{"formula": "hydroxylated α-cristobalite SiO₂(101) (single silanols, 4.9 OH/nm²)", "case": "C atom (in C16H41HfN4; bonded to 3 H and C; 3.0 Å above the adsorbate-free surface's top heavy atom; one of 7 alike) of reacted Hf(NEt2)4 (turned into C16H41HfN4 (with H from the slab, on O)), areal coverage of 0.61 per square nanometer", "xc": "r²SCAN ΔSCF on r²SCAN+rVV10 geometries", "remark": "its lab check passed, but had no case like this; other products may be lower", "C 1s XPS binding energy referred to the vacuum level of the surface before adsorption and calibrated to a single measured peak [eV]": 289.78}